First-principles data

CrHgIrO6 in No. 5
functional: r2SCAN
formation energy: -1.07 eV/atom

Ni12TaTi3 in No. 123
functional: r2SCAN
formation energy: -0.38 eV/atom

FePTi in No. 189
functional: r2SCAN
formation energy: -1.00 eV/atom

Ce2MnScS6 in R3
functional: r2SCAN
formation energy: -1.92 eV/atom

GaOF in Fddd
functional: r2SCAN
formation energy: -2.36 eV/atom

CaPt2SbSn in No. 11
functional: r2SCAN
formation energy: -0.81 eV/atom

GeMgO5Si in No. 15
functional: r2SCAN
formation energy: -2.56 eV/atom

Hf2MoZn in P4/mmm
functional: r2SCAN
formation energy: -0.20 eV/atom

Ag2Cl6KLa in No. 146
functional: r²SCAN+rVV10
formation energy: -1.81 eV/atom

BiGa2In3 in No. 224
functional: r2SCAN
formation energy: 0.08 eV/atom

CaInPdRh in No. 216
functional: r2SCAN
formation energy: -0.58 eV/atom

Y4SiTeSe2 in P2/m
functional: r²SCAN+rVV10
formation energy: -1.71 eV/atom

Au6BaLa2 in No. 191
functional: r2SCAN
formation energy: -0.83 eV/atom

CoGe4La2Pd3 in No. 99
functional: r2SCAN
formation energy: -0.78 eV/atom

TaNiIrZn in F-43m
functional: r2SCAN
formation energy: -0.42 eV/atom

TaMo2Cr in P4mm
functional: r2SCAN
formation energy: 0.01 eV/atom

B32 InLi
functional: r2SCAN
formation energy: -0.36 eV/atom

FeRhV6 in No. 65
functional: r2SCAN
formation energy: -0.18 eV/atom

jadarite (B3HLiNaO8Si)
functional: r2SCAN
formation energy: -2.51 eV/atom

AlV4Se8 in F-43m
functional: r2SCAN
formation energy: -0.97 eV/atom

C24H30Ho2O18P6 in P-1
functional: r²SCAN+rVV10
formation energy: -0.94 eV/atom

Mo2S2Se4Ta in No. 160
functional: r²SCAN+rVV10
formation energy: -0.91 eV/atom

Cs3AuPo in P63/m
functional: r²SCAN+rVV10
formation energy: -0.79 eV/atom

GeICl in Pnma
functional: r²SCAN+rVV10
formation energy: -0.62 eV/atom

B2BaO6Pu in No. 148
functional: r²SCAN+U
formation energy: -3.12 eV/atom

Au3Rb2Tl in No. 51
functional: r2SCAN
formation energy: -0.33 eV/atom

BiMgSbSr2 in No. 36
functional: r²SCAN+rVV10
formation energy: -1.05 eV/atom

Cu3Hf2In2Ni in No. 156
functional: r2SCAN
formation energy: -0.27 eV/atom

Al2O3 (aluminum(III) oxide) in No. 36
functional: r2SCAN
formation energy: -3.21 eV/atom
experimental value: Al2O3 (phase not stated): formation enthalpy = -1676 kJ/mol (298.15 K)

CuF6Hf in No. 139
functional: r²SCAN+U
formation energy: -3.22 eV/atom

Ti3Co4Sn in P4/mmm
functional: r2SCAN
formation energy: -0.38 eV/atom

AgCuSn2Sr in No. 119
functional: r2SCAN
formation energy: -0.34 eV/atom